Calculated properties

1. tetragonal GaMoO4F [P4/nmm, no. 129]: HSE06 calculated E_g 4.48 eV
2. triclinic Pb3TeSeBr2 [P-1, no. 2]: r2SCAN calculated E_g 1.31 eV